First-principles data

Calculations on thermal atomic layer deposition of ruthenium on the Ru(0001) surface using Ru(acac)2(CO)2 followed by O2 and then NH3 (doses: 10 Pa for 2 s then 100 Pa for 10 s then 100 Pa for 10 s, with 5 s purges, acac: acetylacetonate) with a mean-field microkinetic model on r²SCAN+rVV10//rev-vdW-DF2 (worse than guessing on published processes) (remark: this model missed its lab check; the model has no sink for the precursor's carbon, so any that stays limits growth; self-limited growth) yield a net growth per cycle (GPC) of Ru at 200 °C of 1.8 atoms/nm², a net growth per cycle (GPC) of Ru at 300 °C of 2.3 atoms/nm² and a net growth per cycle (GPC) of Ru at 400 °C of 3.0 atoms/nm².